First-principles data

With DFT (r2SCAN), we obtain for Co4ZnSi3 (space group R3) a calculated band gap of 0.0 eV.
With DFT-PBEsol, we obtain for Nb4W2Mo3(11-20) (space group P-3m1) (6.8 Å thick film) a calculated band gap of 0.0 eV.
Calculations on GaAl2AsSb2 (space group Cm) with DFT-PBEsol yield a calculated band gap of 0.7 eV.
With hybrid DFT (HSE06), we obtain for Mg2RhAu(110) (space group P4/mmm) (13.7 Å thick film) a calculated band gap of 0.0 eV.
Calculations on CaZnAs(010) (space group C2/m) (10.5 Å thick film) with PBEsol+U yield a calculated band gap of 0.4 eV.
Calculations on SrAu6Si(11-20) (space group R-3m) (10.1 Å thick film) with hybrid DFT (HSE06) yield a calculated band gap of 0.0 eV.
Calculations on Zr3PdZn2 (space group P4/mmm) with hybrid DFT (HSE06) yield a calculated band gap of 0.0 eV.
With PBEsol+D3(BJ), we obtain for an atomically thin sheet of Sn3S4Se2 (space group C2/m) (2 monolayers) a calculated band gap of 0.9 eV.